Computed values

Within GGA-PBE, cubic Cl6 Rb2 Sc1 Tl1 in Fm-3m (remark: doubtful: it includes the strain energy of another functional's geometry) is found to have an energy of formation of -1.87 eV per atom. monoclinic Hf1 S2 Se2 Sn1 in Pm was studied in DFT-LDA (remark: doubtful: it includes the strain energy of another functional's geometry), where its energy of formation equals -0.96 eV per atom. Within r2SCAN+rVV10, WMo3S5Se3 in Pm is found to have an energy of formation of -0.91 eV per atom. hexagonal As1 Hf3 P1 S3 in P-6 was studied in revPBE, where its energy of formation equals -1.06 eV per atom.